When P42/nmc Zr:HfO2 (25% Zr on the cation sublattice, dopants filling adjacent (100) cation planes in sequence, indexed in the polar-phase cell) (σ = 0, Hf24Zr8O64 supercell) is calculated with r2SCAN+rVV10 (remark: this method missed its lab check), the energy relative to the polar Pca21 phase is 67.9 meV per formula unit.
We ran LAK on r2SCAN geometries on a Zn atom (neighbours O at 1.95, 2.07, 2.09 and 2.11 Å; nearest metal Zn at 2.75 Å; 2.35 Å from the defect) at an O vacancy (charge +1; the missing O was bonded to 2 In, 1 Ga and 1 Zn; nearest metals In at 1.9 Å, Zn at 2.3 Å, In at 2.8 Å, Ga at 3.3 Å and Ga at 3.4 Å) in amorphous InGaZnO4 (cooled at 270 K/ps) (remark: a learned potential made the glass; it may ionize in a larger cell; this form is never the stable one in HSE06) and found that its net s spin on the atom (in its PAW sphere) is 0.008 electrons, its net p spin on the atom (in its PAW sphere) is 0.007 electrons and its net d spin on the atom (in its PAW sphere) is 0.008 electrons.